Computed values

Within BEEF-vdW, bismuth on the niobium site (next to 3 S and 3 Se) in ordered NbSnS3.5Se0.5 (P3m1, no. 156) (sublattice concentration 1/6) is found to have a near-Fermi-level density of states (DOS, window half-width ≈ 0.4 eV) of 0.363 states/eV per atom.
Germanium on the silicon site in IrMn2Si (F-43m, no. 216) (sublattice concentration 1/8) was studied in DFT-PBEsol, where its near-Fermi-level density of states (DOS, window half-width ≈ 0.4 eV) equals 0.653 states/eV per atom, its DOS spin polarization near E_F equals 81.67 %, its net spin magnetic moment per cell equals 23.99 μ_B and its max. atomic spin moment m_s equals 2.895 μ_B.
The neutral magnesium vacancy in CuLaMgZn (F-43m, no. 216) (supercell of 32 atoms) was studied in DFT-r2SCAN, where its near-Fermi-level density of states (DOS, window half-width ≈ 0.4 eV) equals 0.511 states/eV per atom.
C6Hf3NbTa2 (P3m1, no. 156) was studied in OFR2, where its near-Fermi-level density of states (DOS, window half-width ≈ 0.4 eV) equals 0.253 states/eV per atom.
Sodium on the strontium site in Ga4Ir2RuSr (R-3m, no. 166) (sublattice concentration 1/4) was studied in BEEF-vdW, where its near-Fermi-level density of states (DOS, window half-width ≈ 0.4 eV) equals 0.416 states/eV per atom.
Within DFT-r2SCAN, the neutral antimony vacancy (site 2 of 2) in In3NPSb (Cm, no. 8) (supercell of 36 atoms) is found to have a near-Fermi-level density of states (DOS, window half-width ≈ 0.4 eV) of 0.140 states/eV per atom.
Copper on the platinum site in filled skutterudite BaGe12Pt4 (sublattice concentration 1/8) was studied in SOGGA, where its near-Fermi-level density of states (DOS, window half-width ≈ 0.4 eV) equals 0.469 states/eV per atom.
Within r2SCAN+D3(BJ), HfTiS2Se2 (C2/m) is found to have a near-Fermi-level density of states (DOS, window half-width ≈ 0.4 eV) of 0.287 states/eV per atom.